Calculated properties

haydeeite (Cl2Cu3H6MgO6), neutral Li interstitial, 36-atom cell
functional: HSE06 hybrid DFT
remark: doubtful
theoretical widest gap near the Fermi level: 2.191 eV